Simulation summary

Within PBEsol, the B_C defect (site 1 of 5) in Ti2Si3C5 [Cm, monoclinic] (sublattice concentration 1/15) is found to have an energy of substitution of 1.71 eV.
Within r2SCAN, Zn9Te8Cl [Cm, monoclinic] (near configuration) is found to have a calculated widest band gap in the vicinity of the Fermi level of 1.913 eV and a calculated E_LUMO − E_HOMO of 1.913 eV.
The neutral V_N defect (next to 3 Ge) in ordered Sn1.5Ge1.5N4 [R3, rhombohedral] (28-atom supercell) was studied in WC (remark: doubtful), where its total magnetization of the cell equals 0.109 μB and its largest local magnetic moment (spin contribution) equals 0.020 μB.
Within PBE+D3(BJ), PbHg2Zn3Se6 [Cm, monoclinic] is found to have a calculated widest band gap in the vicinity of the Fermi level of 1.031 eV and a calculated E_LUMO − E_HOMO of 1.031 eV.
Within r2SCAN, ordered Sc0.75In0.25N [Pm-3m, cubic] is found to have a Voigt–Reuss–Hill shear modulus of 144.1 GPa, a Young's modulus (Voigt–Reuss–Hill average) of 350.6 GPa, a ΔH_mix relative to InN (Fm-3m) and ScN (Fm-3m) of 45.46 meV per atom, a polycrystalline Poisson's ratio ν (Hill average) of 0.216, a longitudinal wave velocity of the polycrystalline aggregate of 8.605 km s⁻¹ and a transverse wave speed cT in a polycrystalline solid of 5.178 km s⁻¹.
A (11-20) slab of ordered In0.5Al0.5As0.5Sb0.5 [R3m, rhombohedral] (4.4 Å thick film) was studied in PBE, where its surface energy σ equals 0.31 J m⁻².
Within PBE, the neutral V_Cr defect in cubic perovskite SrCrO3 (40-atom supercell) is found to have a total magnetization of the cell of 0.702 μB and a largest local magnetic moment (spin contribution) of 1.475 μB.
Within LDA, a (1 1 0) slab of cassiterite (SnO2) (6.7 Å thick film) (remark: doubtful: it includes the strain energy of another functional's geometry) is found to have a surface energy σ of 1.31 J m⁻².
Within PET-MAD-S 1.6 (machine-learned potential), ordered Ba0.5Ca0.5Si2 [C2221, orthorhombic] (remark: without LO-TO splitting) is found to have a highest optical phonon frequency at Γ of 417 cm⁻¹.
Within RPBE, CuTe2I [P21/c, monoclinic] is found to have a calculated energy gap of 0.81 eV. As measured, it has an optical gap of 1.2 eV (single crystal, 298 K, spectral reflectance).
Within PBE, AlTaO4 [P2/c, monoclinic] is found to have a shortest interatomic contact of 1.911 angstrom.
A sheet of CoCrS2Br2 [Pmm2, orthorhombic] (2L) was studied in rev-vdW-DF2 (remark: doubtful), where its D(E) averaged from about 0.2 eV below to about 0.2 eV above EF equals 0.210 states/eV per atom and its DOS spin polarization near EF equals 38.13 %.
Within PBEsol, the neutral O_i defect in Ge (32-atom supercell) is found to have a D(E) averaged from about 0.4 eV below to about 0.4 eV above EF of 0.031 states/eV per atom.
Zn substituting for Ga in GaAlSb2 [P-4m2] (1 in 8) was studied in LDA, where its calculated widest band gap in the vicinity of the Fermi level equals 0.363 eV and its calculated E_LUMO − E_HOMO equals 0.000 eV.
Ag3In2BiO6 [C2/m, monoclinic] was studied in r2SCAN+rVV10, where its bulk modulus equals 121 GPa.
A (11-20) slab of NiFe [R-3m, rhombohedral] (5.0 Å thick film) was studied in PET-OMat-S (machine-learned potential), where its surface energy σ equals 2.33 J m⁻².
The neutral V_Al defect (site 3 of 3) in Al5InN6 [P2/m, monoclinic] (24-atom supercell) was studied in LDA (remark: doubtful), where its total magnetization of the cell equals 0.011 μB and its largest local magnetic moment (spin contribution) equals 0.002 μB.
Ag3Pb3AuBi [Pmm2] was studied in r2SCAN, where its volume per atom equals 25.4 Å^3/atom.
The neutral O_i defect in ordered Hf0.5Zr0.5H2 [Imma, orthorhombic] (24-atom host supercell, chemical potentials taken from the elemental phases) was studied in LDA (remark: doubtful: it includes the strain energy of another functional's geometry), where its energy of formation equals -4.08 eV.
A (1 0 0) slab of PdNi [C2/m, monoclinic] (4.3 Å thick film) was studied in MACE-MPA-0 (machine-learned potential), where its surface energy σ equals 1.46 J m⁻².
Within PBE, a (100) film of ordered Hf0.5Zr0.5Si (thickness ≈ 11 Å, indices referred to the ordered cell, Ti substituted for the outermost Zr) is found to have a work function Φ of 3.97 eV.
Within LDA, a sheet of Nb3Br8 [R-3m] (2 layers) is found to have a conduction band minimum below the vacuum level of 4.53 eV.
zinc-blende CdS was studied in HSE06@PBE, where its calculated widest band gap in the vicinity of the Fermi level equals 2.044 eV and its calculated E_LUMO − E_HOMO equals 2.044 eV. As measured, it has a band gap of 2.4 eV (sphalerite).
Within PBEsol, a (1 1 0) slab of YSc2N3 [I4/mmm, tetragonal] (9.3 Å thick film) is found to have a work function Φ of 3.25 eV.